AuBiO2, (001) thin film, approximately 12 Å thick, indexed in the ordered unit cell, with Y on the outermost Bi sites by r2SCAN meta-GGA → calculated minimum direct energy gap 2.592 eV
(100)-oriented InGaAl2P4 surface (I-42m), 5.6 Å thick film by HSE06 hybrid DFT → calculated minimum direct energy gap 1.793 eV